First-principles data

Crystal & Space group & Theory & net magnetization [Bohr magnetons per atom] \\
\hline
KPt2Al & P63/mmc & r2SCAN meta-GGA & 0.00 \\